free-standing (110) slab of nonpolar orthorhombic (Pbcn) ZrO2 with 6 cation layers, indices based on a 5.0 × 5.6 × 5.2 Å unit cell, bare surfaces, symmetry preserved / r2SCAN+rVV10 (remark: not checked against measurements; the Pbcn crystal isn't quite a minimum; keeps its phase only while its symmetry is held) / effective CN in cation plane 1, numbered from the surface inward and averaged over both faces: 5.3 / effective CN in cation plane 2, numbered from the surface inward and averaged over both faces: 5.8 / effective CN in cation plane 3, numbered from the surface inward and averaged over both faces: 5.8
a single Au adatom at an A step (with a square microfacet) of Re(0001) / transition-state theory on r2SCAN+rVV10 (remark: this method missed its lab check on barriers) / per-path rate constant for hopping along the foot of the step at 25 °C: 2400 s⁻¹ / per-path rate constant for hopping along the foot of the step at 100 °C: 160000 s⁻¹ / per-path rate constant for hopping along the foot of the step at 250 °C: 2e+07 s⁻¹ / per-path rate constant for hopping along the foot of the step at 400 °C: 2.8e+08 s⁻¹
amorphous Ga2O3, O atom (bonded to 4 Ga; to 3 Ga without the defect; 2.59 Å from the defect) at an O vacancy holding two H (charge 0; as two H on metals; the missing O was bonded to 3 Ga; nearest metals Ga at 1.8 Å, Ga at 1.9 Å, Ga at 2.0 Å, Ga at 2.8 Å and Ga at 3.2 Å) / DFT (r2SCAN) (remark: not checked against measurements; a learned potential made the glass; with the core hole its sign may differ) / initial-state oxygen 1s core-electron binding energy minus its mean value in the film without defects: 0.15 eV / initial-state O 1s core-level binding energy shift relative to the same atom in the defect-free structure: 0.29 eV
ordered Hf0.5Zr0.5O2 [#7], pair made of fluorine substituting for oxygen and yttrium substituting for zirconium, polar orthorhombic phase, Hf and Zr in alternate (001) planes, charge -2, on the O site with 2 Zr at 2.04 to 2.16 Å and 1 Hf at 2.13 Å, atom: Zr with 6 O at 2.10 to 2.42 Å and 1 F at 2.32 Å, 2.3 Å from the defect / DFT (r2SCAN) / ground-state Bader charge of Zr: 2.23 e / Δq_Bader(Zr) relative to the pristine bulk: -0.44 e
gaseous As(SMe)3⁺, doublet, cation of: tris(methanethiolato)arsine / ωB97X-D3(BJ) / ZPVE: 3.242 eV
C-type yttrium oxide, copper substituting for yttrium, charge -1, spin 1/2, on the Y site with 6 O at a mean 2.28 Å, about C1 symmetry, nucleus: Cu with 4 O at 1.96 to 2.13 Å, part of the defect and with the most spin / hybrid DFT (HSE06) (remark: transition-metal guests' couplings missed their lab check; much of the isotropic part may be the PAW potential's error; the orbital term is left out, and may be large) / principal value of A(⁶³Cu) closest to zero: 37.1 MHz / middle-magnitude principal ⁶³Cu HFCC: -119 MHz / ⁶³Cu principal hyperfine coupling constant (largest in magnitude): -868 MHz / A_iso^core(⁶³Cu): -233 MHz
H2O adsorbed on Si/Ti-terminated Ti5Si3(0001) / detailed balance with unit sticking on optB88-vdW//rev-vdW-DF2 (remark: the same calculation in rev-vdW-DF2 missed its lab check on binding energies; the program warned about an electronic state) / lg(k_des/s⁻¹) at T = 200 °C: 6.3 / lg(k_des/s⁻¹) at T = 300 °C: 7.8 / lg(k_des/s⁻¹) at T = 400 °C: 8.8
TiN(100) clean surface, reaction WCl5 → WCl4* + Cl* (dissociative adsorption), lateral cell area of 1.16 nm² / RPBE//r2SCAN+rVV10 (remark: not checked against measurements; its electronic state is in doubt) / adsorption energy before reaction, E(adsorbed) − E(separated): -3.22 eV
monoclinic hafnium oxide [#14], pair made of calcium substituting for hafnium and titanium substituting for hafnium, charge -1, spin 1/2, about C1 symmetry, nucleus: Hf with 7 O at 2.04 to 2.21 Å, 2.17 Å from the atom with the most spin / hybrid DFT (HSE06) (remark: this charge is never the stable one; the isotropic part lacks core polarization) / ¹⁷⁷Hf Fermi contact hyperfine interaction: -10.6 MHz / ¹⁷⁷Hf dipolar HFC A_dip (A∥ = A_iso + 2A_dip): -0.53 MHz
SiO2(101) (α-cristobalite, 4.9 single silanols/nm²), band of the Si-O stretch of OH bonded to Si (mixed with the bend of OH bonded to Si; motion of the slab's own bonds; 6 modes per cell) at the reacting site before the step O-H* + SiMe3(OEt) → O-SiMe2(OEt)* + CH4, A_cell = 1.6 nm² / r2SCAN+rVV10 (remark: such values missed their lab check in r2SCAN+rVV10) / ν̃_harm of the band's lowest-wavenumber component: 890 cm-1 / highest harmonic normal-mode frequency within the band: 956 cm-1 / harmonic vibrational wavenumber for light polarised along the surface normal: 921 cm-1 / IR frequency in the harmonic approximation, with the E-field along the surface: 913 cm-1
reaction Ti(N(CH3)2)2Cl2* → Ti(N(CH3)2)2Cl* + Cl* on Al-terminated Al3Ti(110) precovered with 5.0 C2H5 per nm², lateral cell area: 1.4 nm² / RPBE//rev-vdW-DF2 (remark: only an estimate, as no saddle converged) / ETS − E(gas-phase reactant): 2.43 eV
short-circuited Ir(111)/Hf0.5Zr0.5O2(111)/Ir(111) capacitor with the film in the ferroelectric Pca2_1 phase, 6 cation planes thick, ordered alloy, fcc Ir strained to fit the film, abrupt single-domain model, polarization counted from cubic fluorite, with 1/2 O removed and 1/2 F added for each outermost cation at its top interface, at the bottom electrode / r2SCAN+rVV10 (remark: this method missed its lab check; includes any change in the interface's bonding) / change in electron barrier height on polarisation reversal (pointing away from the electrode minus towards it): -0.18 eV / effective screening length: -0.022 Å
breaking of the Ge-Si bond in a cluster model of SiGe, Ge(SiH3)(OH)2-SiH3, on reaction with HF in the aqueous phase, 1 extra explicit H2O, etchant concentration 1 mol/L, direct, adduct-free / r2SCAN-D4/SMD//B3LYP-D4 (remark: this method missed its lab check) / ΔG of the reactant complex vs. separated reactants (25 °C): 11.0 kJ/mol / free energy of activation (ΔG‡) measured from the separate reactants for Ge-Si bond rupture accompanied by Ge-F bond formation and hydrogen transfer at 25 °C: 168.5 kJ/mol / ΔG of the product complex vs. separated reactants (25 °C): -23.7 kJ/mol
Si-Si bond cleavage in SiH2(NH2)-SiH3 by HF in aqueous solution (Si-rich SiN_x cluster model), 3 additional explicit H₂O, etchant at 1 mol L⁻¹, associative reaction path / ωB97M-V/C-PCM//B3LYP-D4 (remark: this method missed its lab check; in ωB97M-V/SMD it lies below a neighboring minimum, so is no barrier from that side; a structure keeps a stray imaginary mode) / ΔG‡(TS2) with respect to the separated reactants for Si–O bond formation at 25 °C: 3.4 kJ/mol
diffusion of the interstitial O in bulk θ-CuAl2 / rev-vdW-DF2 (remark: the same calculation in r2SCAN missed its lab check) / activation barrier for migration: 1.08 eV
amorphous indium gallium zinc oxide with an atomic ratio of In:Ga:Zn = 3:1:1, In atom (bonded to 6 O; 2.91 Å from the defect) (the lower in coupling of 2 such) at interstitial H (charge +1; as a hydroxyl; nearest metals Ga at 2.4 Å, In at 2.6 Å, Ga at 2.6 Å, In at 2.9 Å and In at 2.9 Å) / LAK on r2SCAN geometries (remark: such values missed their lab check, which had only other elements; a learned potential made the glass) / C_Q (e²qQ/h) of ¹¹⁵In: -279 MHz